1. Fe3O4 (Imma): r2SCAN+U calculated density 5.05 g cm⁻³, E_compound − E_competing phases 18 meV atom⁻¹; vs measured: Fe3O4 (magnetite, Fd-3m): density = 5.2 g/cm³ (synthetic)
2. Cs2MnVF6 (P4/mmm): r2SCAN+U calculated density 5.05 g cm⁻³, E_compound − E_competing phases 1 meV atom⁻¹
3. KRuO3 (R-3c): r2SCAN+rVV10 calculated density 4.36 g cm⁻³, E_compound − E_competing phases 19 meV atom⁻¹, atomization energy per atom 4.66 eV/atom
4. GdAuSi (P63/mmc): r²SCAN calculated density 9.98 g cm⁻³, atomization energy per atom 4.92 eV/atom, electronic density of states at the Fermi level N(E_F) 0.34 per eV per atom
5. YTe3 (Cmcm): rev-vdW-DF2 calculated density 6.54 g cm⁻³, E_compound − E_competing phases -13 meV atom⁻¹, electronic density of states at the Fermi level N(E_F) 0.24 per eV per atom
6. BaTm2S4 (Pnma): HSE06 calculated density 5.75 g cm⁻³, E_compound − E_competing phases -68 meV atom⁻¹; vs measured: density = 5.75 g/cm³ (CaFe2O4 type, X-ray density)
7. K2Na3V5O10 (R-3m): r²SCAN calculated density 4.23 g cm⁻³, atomization energy per atom 5.18 eV/atom
8. CsTiNbO5 (Pnma): r2SCAN+rVV10 calculated density 4.81 g cm⁻³, E_compound − E_competing phases -18 meV atom⁻¹, atomization energy per atom 6.37 eV/atom
9. Ca2NdMn6Si6 (I4/mmm): r²SCAN calculated density 4.54 g cm⁻³, E_compound − E_competing phases -16 meV atom⁻¹, electronic density of states at the Fermi level N(E_F) 0.48 per eV per atom
10. AlSbSe2S (Pnma): r2SCAN+rVV10 calculated density 4.84 g cm⁻³, E_compound − E_competing phases 55 meV atom⁻¹, atomization energy per atom 3.68 eV/atom
11. MgRh4SbAs2 (P4/mmm): PBE calculated density 8.26 g cm⁻³, E_compound − E_competing phases 102 meV atom⁻¹, atomization energy per atom 4.57 eV/atom, electronic density of states at the Fermi level N(E_F) 0.42 per eV per atom
12. OsOF3 (I4/m): r2SCAN+rVV10 calculated density 7.07 g cm⁻³, atomization energy per atom 4.47 eV/atom
13. NaCuFe2S4 (Cm): r²SCAN calculated density 3.08 g cm⁻³, E_compound − E_competing phases 48 meV atom⁻¹, atomization energy per atom 3.94 eV/atom
14. NiScSe (Pnma), treated as non-magnetic: r²SCAN calculated density 6.59 g cm⁻³, atomization energy per atom 4.61 eV/atom, electronic density of states at the Fermi level N(E_F) 0.752 per eV per atom
15. AgHg2GaSe4 (I-42m): r2SCAN+rVV10 calculated density 6.96 g cm⁻³, E_compound − E_competing phases 14 meV atom⁻¹, atomization energy per atom 2.68 eV/atom
16. YCCl (P21/c): r2SCAN+rVV10 calculated density 3.78 g cm⁻³, E_compound − E_competing phases 55 meV atom⁻¹, atomization energy per atom 5.96 eV/atom, electronic density of states at the Fermi level N(E_F) 0.23 per eV per atom
17. Cs6SbAs (R-3m): r2SCAN+rVV10 calculated density 4.67 g cm⁻³, E_compound − E_competing phases 6 meV atom⁻¹, atomization energy per atom 1.83 eV/atom
18. K2CuVS4 (Fddd): r2SCAN+rVV10 calculated density 2.78 g cm⁻³, E_compound − E_competing phases -13 meV atom⁻¹, atomization energy per atom 4.10 eV/atom
19. Y3SbTe2Cl2 (Cmmm): r2SCAN+rVV10 calculated density 4.76 g cm⁻³, E_compound − E_competing phases 39 meV atom⁻¹, atomization energy per atom 4.85 eV/atom
20. NiMn3Fe4O12 (R32): r2SCAN+U calculated density 5.30 g cm⁻³, E_compound − E_competing phases 45 meV atom⁻¹
21. LiLuIn (P-62m): r²SCAN calculated density 7.29 g cm⁻³, E_compound − E_competing phases 14 meV atom⁻¹, atomization energy per atom 3.15 eV/atom, electronic density of states at the Fermi level N(E_F) 0.69 per eV per atom
22. Na2MgC4 (I-42d): r²SCAN calculated density 1.36 g cm⁻³, E_compound − E_competing phases 194 meV atom⁻¹, atomization energy per atom 4.71 eV/atom
23. FeI2 (Pnnm): r2SCAN+U calculated density 5.31 g cm⁻³, E_compound − E_competing phases 69 meV atom⁻¹; vs measured: FeI2 (hexagonal, P-3m1): density = 5315 kg/m³ (298 K)
24. TaMoC (Pca2_1): r²SCAN calculated density 12.26 g cm⁻³, atomization energy per atom 7.50 eV/atom, electronic density of states at the Fermi level N(E_F) 0.43 per eV per atom
25. Na2TlGdCl6 (R-3): r2SCAN+rVV10 calculated density 3.49 g cm⁻³, E_compound − E_competing phases 64 meV atom⁻¹, atomization energy per atom 3.81 eV/atom
26. Sb2O3 (Cmc2_1): r2SCAN+rVV10 calculated density 5.63 g cm⁻³, atomization energy per atom 4.26 eV/atom; vs measured: Sb2O3 (phase not stated): cohesive energy = 4.14 eV per atom (heats of formation); Sb2O3 (valentinite, Pccn): density = 5.67 g/cm³ (listed as specific gravity)
27. HgZn3 (R-3m): r²SCAN calculated density 9.65 g cm⁻³, atomization energy per atom 1.09 eV/atom, electronic density of states at the Fermi level N(E_F) 0.286 per eV per atom
28. NaTl (Fd-3m): r²SCAN calculated density 7.19 g cm⁻³, E_compound − E_competing phases -16 meV atom⁻¹, atomization energy per atom 1.75 eV/atom, electronic density of states at the Fermi level N(E_F) 0.26 per eV per atom
29. γ-LiFeO2: r²SCAN calculated density 4.43 g cm⁻³, atomization energy per atom 4.89 eV/atom; vs measured: LiFeO2 (cubic, Fm-3m): density = 4.368 g/cm³ (single crystal)
30. CsTl(BF4)2 (I-4m2): PBE calculated density 4.02 g cm⁻³, E_compound − E_competing phases 10 meV atom⁻¹, atomization energy per atom 4.88 eV/atom
31. Mg2Mn3Fe7O16 (Pm): r2SCAN+U calculated density 4.65 g cm⁻³, E_compound − E_competing phases 45 meV atom⁻¹
32. Tm2CoPa4O14 (C2/m): r2SCAN+U calculated density 9.83 g cm⁻³, E_compound − E_competing phases -2 meV atom⁻¹